Simulation summary

reaction Ru(acac)2* → Ru(acac)* + acac* on Ru/Si-terminated CsCl-type RuSi(110), acac: acetylacetonate by harmonic transition-state theory on r2SCAN+rVV10//rev-vdW-DF2 (remark: the same calculation in rev-vdW-DF2 missed its lab check on barriers; the surface itself rearranges; DFT didn't follow the whole path) → log10 of the forward rate constant in s⁻¹ (200 °C) 2.9, log10 of the forward rate constant in s⁻¹ (300 °C) 4.6, log10 of the forward rate constant in s⁻¹ (400 °C) 5.8, log10 of the backward rate constant in s⁻¹ (300 °C, per site at unit coverages) 8.3